Calculated properties

## L12 AuCu3 (space group Pm-3m), at 12 GPa
vdW-DF2 results
density of electronic states g(E) within roughly 0.2 eV on either side of the Fermi level: 0.281 states/eV per atom

## WMoGeSi (space group P3m1)
PBEsol results
density of electronic states g(E) within roughly 0.2 eV on either side of the Fermi level: 0.355 states/eV per atom
mean carrier speed at the Fermi energy: 4.202 10⁵ m/s
Hill-averaged shear modulus G_H: 110.9 GPa
modulus of elasticity (Hill average): 283.8 GPa
C11: 285.8 GPa
C12: 136.0 GPa

## Ta2NbCN2 (space group P3m1)
optB86b-vdW results
density of electronic states g(E) within roughly 0.2 eV on either side of the Fermi level: 0.410 states/eV per atom

## Li2Sn (space group P63/mmc)
PBE results
density of electronic states g(E) within roughly 0.2 eV on either side of the Fermi level: 0.301 states/eV per atom

## RuAl2 (space group P4/mmm)
WC results
density of electronic states g(E) within roughly 0.2 eV on either side of the Fermi level: 0.370 states/eV per atom
mean carrier speed at the Fermi energy: 8.126 10⁵ m/s

## NbVC2 (space group P-6m2)
optB88-vdW results
density of electronic states g(E) within roughly 0.2 eV on either side of the Fermi level: 0.610 states/eV per atom
mean carrier speed at the Fermi energy: 4.171 10⁵ m/s

## hafnium metal (space group Fm-3m)
LDA results
density of electronic states g(E) within roughly 0.2 eV on either side of the Fermi level: 1.381 states/eV per atom
mean carrier speed at the Fermi energy: 5.038 10⁵ m/s

## Zr2HfC3 (space group P-3m1)
r²SCAN results
density of electronic states g(E) within roughly 0.2 eV on either side of the Fermi level: 0.128 states/eV per atom
Drude plasma energy ħω_p averaged over directions: 3.368 eV
Drude plasma frequency for light polarized along c: 3.327 eV
ρ × λ (directional average): 30.71 10⁻¹⁶ Ω m²
ρλ perpendicular to the c-axis: 30.35 10⁻¹⁶ Ω m²
ρλ along the c-axis: 31.43 10⁻¹⁶ Ω m²

## TiTaRu2 (space group P4/mmm)
MS2 results
density of electronic states g(E) within roughly 0.2 eV on either side of the Fermi level: 0.682 states/eV per atom
mean carrier speed at the Fermi energy: 3.142 10⁵ m/s

## ordered Nb0.5Ta0.5Mo (space group Fm-3m), on the lattice of NbWMo2
PBE results
density of electronic states g(E) within roughly 0.2 eV on either side of the Fermi level: 0.585 states/eV per atom
mean carrier speed at the Fermi energy: 8.088 10⁵ m/s

## C54 titanium disilicide
PBEsol results
density of electronic states g(E) within roughly 0.2 eV on either side of the Fermi level: 0.363 states/eV per atom
Drude plasma energy ħω_p averaged over directions: 5.167 eV
ρ × λ (directional average): 12.07 10⁻¹⁶ Ω m²
experimental value: plasma energy 4.2 eV (optical)

## TiIn2 (space group I4/mmm)
r²SCAN results
remark: doubtful
density of electronic states g(E) within roughly 0.2 eV on either side of the Fermi level: 0.414 states/eV per atom

## CoGa3 (space group P4/mmm), on the lattice of CoAl3
vdW-DF-C09 results
density of electronic states g(E) within roughly 0.2 eV on either side of the Fermi level: 0.522 states/eV per atom
mean carrier speed at the Fermi energy: 5.903 10⁵ m/s

## AuCu3-type YIn3, at 2 GPa
PBEsol results
density of electronic states g(E) within roughly 0.2 eV on either side of the Fermi level: 0.442 states/eV per atom
Drude plasma energy ħω_p averaged over directions: 6.480 eV
ρ × λ (directional average): 10.79 10⁻¹⁶ Ω m²

## Ti2AlN MAX phase, at 5 GPa
PW91 results
density of electronic states g(E) within roughly 0.2 eV on either side of the Fermi level: 0.460 states/eV per atom

## LiPt3 (space group Pm-3m)
SCAN results
density of electronic states g(E) within roughly 0.2 eV on either side of the Fermi level: 0.486 states/eV per atom
mean carrier speed at the Fermi energy: 6.378 10⁵ m/s